Computed values

1. OH-terminated α-cristobalite SiO2(101) with 4.9 single Si-OH groups per nm², band of the Si-O stretch of OH bonded to Si (mixed with the bend of OH bonded to Si; motion of the slab's own bonds; 5 modes per cell) at the reacting site before the step O-H* + Si(nPr)Cl3 → O-Si(nPr)Cl2* + HCl, slab model with a cell area of 1.6 nm²: DFT-PBEsol (remark: not checked against measurements) IR intensity per cell with the field normal to the surface 300 km/mol